Simulation summary

rev-vdW-DF2 gives the band of the bend of OH bonded to two Zn (the lower in wavenumber of 2 such; one mode per cell) at the reacting site before the step O-H* + O-AlCl2* → (O)2AlCl* + HCl (earlier: AlCl3 monomer binds at O-H and loses Cl as HCl) on amorphous InGaZnO4 with 6.9 OH per nm² (1.2 nm² cell) (remark: not checked against measurements; one small patch, and a learned potential made the glass; other bonds also changed, which the equation doesn't show) an IR intensity per cell from the dynamic dipole normal to the surface of 0.5 km/mol.
r2SCAN+rVV10 predicts that the band of the symmetric Ru-F stretch of F bonded to three Ru (one mode per cell) at the reacting site before the step F* + SiF3* → SiF4 (earlier: SiF4 dissociates at its bond to F) on clean (0001) surface of ruthenium (1.0 nm² cell) (remark: not checked against measurements) has an IR intensity per cell from the dynamic dipole normal to the surface of 3.5 km/mol.
DFT-PBEsol gives the band of the bend of OH bonded to two Al (the highest in wavenumber of 3 such; 6 modes per cell) at the reacting site before the step O-H* + HfBr4 → O-HfBr3* + HBr on hydroxylated alpha-Al2O3 (0001) carrying 15.3 × 10¹⁴ bridging OH/cm² (1.4 nm² cell) (remark: not checked against measurements) an IR intensity per cell from the dynamic dipole normal to the surface of 51 km/mol.
rev-vdW-DF2 predicts that the band of the antisymmetric C-H stretch of CH2 bonded to C and Si (mixed with the C-H stretch of CH2 bonded to two C; one mode per cell) at the reacting site before the step O-H* + O-Si(nPr)Cl2* → (O)2Si(nPr)Cl* + HCl (earlier: Si(nPr)Cl3 binds at O-H and loses Cl as HCl) on a-SiO2 terminated by OH at an areal density of 4.1 nm⁻² (1.5 nm² cell) (remark: not checked against measurements; one small patch, and a learned potential made the glass) has an IR intensity per cell from the dynamic dipole normal to the surface of 0.0 km/mol.
rev-vdW-DF2 predicts that the band of the antisymmetric Ge-H stretch of GeH3 bonded to Ge (mixed with the antisymmetric Ge-H stretch of GeH3 bonded to Si; 2 modes per cell) at the reacting site after the step Ge2H6(g) → GeH3* + GeH3* (at the two atoms of one dimer (bare Si and bare Ge)) on Si(001)-(2×1):H surface (termination intact outside the sites involved) (2.4 nm² cell) (remark: not checked against measurements; the product may have lower forms) has an IR intensity per cell from the dynamic dipole normal to the surface of 14 km/mol.
rev-vdW-DF2 gives the band of the rock of CH3 bonded to Si (mixed with the antisymmetric Si-C stretch of CH3 bonded to Si; the 2nd highest in wavenumber of 3 such; 2 modes per cell) at the reacting site after the step O-H* + SiMe3(NMe2) → O-SiMe3* + HNMe2 on hydroxylated (111) facet of bixbyite-structured Y2O3 with 3.1 bridged OH groups/nm² (1.9 nm² cell) (remark: not checked against measurements; the product may have lower forms) an IR intensity per cell from the dynamic dipole normal to the surface of 6.1 km/mol.
DFT-PBEsol gives the band of the antisymmetric Si-N stretch of NH bonded to two Si (one mode per cell) at the reacting site after the step N-H* + MoF6 → N-MoF5* + HF on β-Si3N4(0001) with NH2 and NH coverages of 6.0 and 6.0 nm⁻² (1.5 nm² cell) (remark: not checked against measurements; other bonds also changed, which the equation doesn't show; the product may have lower forms; less sure, as it couples to atoms that were held; rough, from few k-points) a per-cell infrared absorption intensity summed over x and y in the surface plane of 360 km/mol.
DFT-PBEsol gives the band of the antisymmetric deformation of CH3 bonded to Mo and Si (mixed with the umbrella of CH3 bonded to Mo and Si; the lower in wavenumber of 2 such; one mode per cell) at the reacting site before the step Cl* + SiMe3* → SiMe3Cl (earlier: SiMe3Cl dissociates at its bond to Cl) on clean (110) surface of molybdenum (1.1 nm² cell) (remark: not checked against measurements) an IR intensity per cell from the dynamic dipole normal to the surface of 0.0 km/mol.
rev-vdW-DF2 gives the band of the antisymmetric C-H stretch of CH3 bonded to C (4 modes per cell) at the reacting site after the step ZnEt* → Zn* + Et* (earlier: ZnEt2 dissociates at its bond to Et) on bare Ir(111) (1.0 nm² cell) (remark: not checked against measurements; the product may have lower forms) an IR intensity per cell from the dynamic dipole normal to the surface of 29 km/mol.
DFT-PBEsol gives the band of the In-N stretch of N bonded to two C and In (mixed with the skeletal bend at N bonded to two C and In; one mode per cell) at the reacting site after the step SiMe3(NMe2) → SiMe3* + NMe2* on bare InP(110) (1.5 nm² cell) (remark: not checked against measurements; the product may have lower forms) an IR intensity per cell from the dynamic dipole normal to the surface of 1.7 km/mol.
r2SCAN+rVV10 gives the band of the bend of OH bonded to Hf and two La (the 3rd highest in wavenumber of 3 such; one mode per cell) at the reacting site after the step O-H* + HfCl4 → O-HfCl3* + HCl on hydroxylated h-La2O3(0001) (10.0 OH nm⁻²) (1.2 nm² cell) (remark: not checked against measurements; one of several forms of this termination; the product may have lower forms) an IR intensity per cell from the dynamic dipole normal to the surface of 31 km/mol.
DFT-PBEsol gives the band of the bend of OH bonded to two Hf (the lower in wavenumber of 2 such; 2 modes per cell) at the reacting site before the step O-H* + SiCl4 → O-SiCl3* + HCl on hydroxylated monoclinic HfO2(-111) slab carrying 2.3 bridging and 2.3 terminal OH groups per square nanometer (1.3 nm² cell) (remark: not checked against measurements) an IR intensity per cell from the dynamic dipole normal to the surface of 43 km/mol.
rev-vdW-DF2 gives the band of the antisymmetric B-H stretch of BH2 bonded to two Ge (one mode per cell) at the reacting site after the step B2H6(g) → BH3* + BH3(g) (at the two atoms of one dimer (bare Ge and bare Ge)) on Ge(001)-(2×1):H surface (termination intact outside the sites involved) (2.6 nm² cell) (remark: not checked against measurements; the product may have lower forms) an IR intensity per cell from the dynamic dipole normal to the surface of 0.0 km/mol.